{"compound": "Zr2ON2", "space_group": "C2/m, monoclinic", "system": "Cu_i center", "method": "the study of a defect (r²SCAN, against HSE06's band edges)", "defect formation energy E_f (E_F at midgap, most favorable chemical potentials) [eV]": 1.97, "midgap interstitial formation energy E_form relative to the elemental phase [eV]": 1.97}
{"compound": "Al4SnO7", "space_group": "Pmn21, orthorhombic", "system": "N_O center", "method": "the study of a defect (r²SCAN, against HSE06's band edges, with one trapped carrier's self-interaction removed)", "defect formation energy E_f (E_F at midgap, most favorable chemical potentials) [eV]": 2.49}
{"compound": "Li5TaO5", "space_group": "C2/m, monoclinic", "system": "N_O center", "method": "the study of a defect (r²SCAN, against HSE06's band edges)", "defect formation energy E_f (E_F at midgap, most favorable chemical potentials) [eV]": 0.96}
{"compound": "chalcopyrite CuBSe2", "system": "Sn_Se center", "method": "the study of a defect (r²SCAN, against HSE06's band edges)", "defect formation energy E_f (E_F at midgap, most favorable chemical potentials) [eV]": 3.46}
{"compound": "pretulite (scandium phosphate)", "system": "Li_i center", "method": "the study of a defect (r²SCAN, against HSE06's band edges, with one trapped carrier's self-interaction removed)", "defect formation energy E_f (E_F at midgap, most favorable chemical potentials) [eV]": 0.64, "midgap interstitial formation energy E_form relative to the elemental phase [eV]": -1.28}
{"compound": "Cu2InAlSeS3", "space_group": "P1", "system": "Ni on Al's site", "method": "the study of a defect (r²SCAN, against HSE06's band edges)", "defect formation energy E_f (E_F at midgap, most favorable chemical potentials) [eV]": 0.05, "formation energy of the defect on its preferred site (Fermi level at midgap, most favourable chemical potentials) [eV]": 0.05}
{"compound": "Cu2Al2TeS3", "space_group": "C2, monoclinic", "system": "Br_i center", "method": "the study of a defect (r²SCAN, against HSE06's band edges)", "defect formation energy E_f (E_F at midgap, most favorable chemical potentials) [eV]": 3.30, "midgap interstitial formation energy E_form relative to the elemental phase [eV]": 2.06}
{"compound": "Mg3CdSe4", "space_group": "P-43m", "system": "Na on Cd's site", "method": "the study of a defect (r²SCAN+rVV10, against HSE06's band edges, with one trapped carrier's self-interaction removed)", "defect formation energy E_f (E_F at midgap, most favorable chemical potentials) [eV]": 0.65}
{"compound": "PbS", "space_group": "Cmcm", "system": "interstitial S", "method": "the study of a defect (r²SCAN+rVV10, against HSE06's band edges)", "defect formation energy E_f (E_F at midgap, most favorable chemical potentials) [eV]": 1.01, "midgap interstitial formation energy E_form relative to the elemental phase [eV]": 1.01}
{"compound": "In7AlAs8", "space_group": "F-43m", "system": "interstitial S", "method": "the study of a defect (r²SCAN+rVV10, against HSE06's band edges)", "defect formation energy E_f (E_F at midgap, most favorable chemical potentials) [eV]": 2.04, "midgap interstitial formation energy E_form relative to the elemental phase [eV]": 0.75}
{"compound": "Cu2Ga2Te3S", "space_group": "C2, monoclinic", "system": "Mo_Cu center", "method": "the study of a defect (r²SCAN+rVV10, against HSE06's band edges)", "defect formation energy E_f (E_F at midgap, most favorable chemical potentials) [eV]": 3.51}
{"compound": "Sr3MoO6", "space_group": "R-3, rhombohedral", "system": "Ag_Sr center", "method": "the study of a defect (r²SCAN, against HSE06's band edges)", "defect formation energy E_f (E_F at midgap, most favorable chemical potentials) [eV]": 1.91}
{"compound": "B-niobium pentoxide", "system": "Ga_i center", "method": "the study of a defect (r²SCAN, against HSE06's band edges, with one trapped carrier's self-interaction removed)", "defect formation energy E_f (E_F at midgap, most favorable chemical potentials) [eV]": -3.18, "midgap interstitial formation energy E_form relative to the elemental phase [eV]": -3.67}
{"compound": "Ag2HgSiSeS3", "space_group": "Cm, monoclinic", "system": "Si_Se center", "method": "the study of a defect (r²SCAN, against HSE06's band edges)", "defect formation energy E_f (E_F at midgap, most favorable chemical potentials) [eV]": 2.61, "formation energy of the defect on its preferred site (Fermi level at midgap, most favourable chemical potentials) [eV]": 2.61}
{"compound": "GaAl3P4", "space_group": "P-43m, cubic", "system": "Li_Ga center", "method": "the study of a defect (r²SCAN, against HSE06's band edges, with one trapped carrier's self-interaction removed)", "defect formation energy E_f (E_F at midgap, most favorable chemical potentials) [eV]": 1.95}
{"compound": "cesium tetramolybdate (Cs2Mo4O13)", "space_group": "P-1, triclinic", "system": "V_O center", "method": "the study of a defect (r²SCAN+rVV10, against HSE06's band edges, with one trapped carrier's self-interaction removed)", "defect formation energy E_f (E_F at midgap, most favorable chemical potentials) [eV]": -0.13}
{"compound": "Ag2HgGeTeSe3", "space_group": "Cm", "system": "interstitial Na", "method": "the study of a defect (r²SCAN+rVV10, against HSE06's band edges)", "defect formation energy E_f (E_F at midgap, most favorable chemical potentials) [eV]": 0.68, "midgap interstitial formation energy E_form relative to the elemental phase [eV]": -1.42}
{"compound": "LaCuOSe", "space_group": "P4/nmm", "system": "Ni on Cu's site", "method": "the study of a defect (r²SCAN, against HSE06's band edges)", "defect formation energy E_f (E_F at midgap, most favorable chemical potentials) [eV]": 0.51}
{"compound": "pyrophyllite dehydroxylate (Al2Si4O11)", "system": "S_i center", "method": "the study of a defect (r²SCAN+rVV10, against HSE06's band edges)", "defect formation energy E_f (E_F at midgap, most favorable chemical potentials) [eV]": 2.41, "midgap interstitial formation energy E_form relative to the elemental phase [eV]": 2.41}
{"compound": "α-quartz silica", "system": "Ga_Si center", "method": "the study of a defect (r²SCAN, against HSE06's band edges, with one trapped carrier's self-interaction removed)", "defect formation energy E_f (E_F at midgap, most favorable chemical potentials) [eV]": 0.81}
{"compound": "thoreaulite (SnTa2O6)", "system": "Ta_i center", "method": "the study of a defect (r²SCAN, against HSE06's band edges)", "defect formation energy E_f (E_F at midgap, most favorable chemical potentials) [eV]": 3.63, "midgap interstitial formation energy E_form relative to the elemental phase [eV]": 0.45, "formation energy of the defect on its preferred site (Fermi level at midgap, most favourable chemical potentials) [eV]": 3.63}
{"compound": "wurtzite beryllium oxide", "system": "Cu_i center", "method": "the study of a defect (r²SCAN, against HSE06's band edges)", "defect formation energy E_f (E_F at midgap, most favorable chemical potentials) [eV]": 9.12, "midgap interstitial formation energy E_form relative to the elemental phase [eV]": 9.12}
{"compound": "aluminum tantalate (AlTaO4)", "space_group": "C2/m, monoclinic", "system": "Zr_Ta center", "method": "the study of a defect (r²SCAN, against HSE06's band edges, with one trapped carrier's self-interaction removed)", "defect formation energy E_f (E_F at midgap, most favorable chemical potentials) [eV]": 0.83}
{"compound": "Zn3BeS4", "space_group": "R3m, rhombohedral", "system": "Sn_S center", "method": "the study of a defect (r²SCAN, against HSE06's band edges)", "defect formation energy E_f (E_F at midgap, most favorable chemical potentials) [eV]": 2.93}